RPBE ΔSCF on r2SCAN+rVV10 geometries run on bare (111)-oriented aluminum surface, Pt atom (in C8H13Pt; bonded to 7 C, and to Al of the surface) of the adsorbed product of the step Pt(MeCp)Me3 → Pt(MeCp)Me2* + Me*, coverage 0.91 per nm² (remark: not checked against measurements; the product may have lower forms; less sure for a transition metal in a compound) finished: core-level Pt 4f7/2 binding-energy shift (relative to Pt bonded to 8 C in gaseous Pt(MeCp)Me3, after adding the adsorbate-free surface's work function) = -2.09 eV